First-principles data

CuCo5 intermetallic (space group Cmmm), +2.25% biaxial strain in (100), no Poisson relaxation | r²SCAN | net magnetization 1.57 μB per atom